1. Y5Sb4Te in I4/m: r2SCAN+rVV10 states at the Fermi level 0.21 per eV per atom
2. Mg6Zn5In in P2/m: r2SCAN states at the Fermi level 0.32 per eV per atom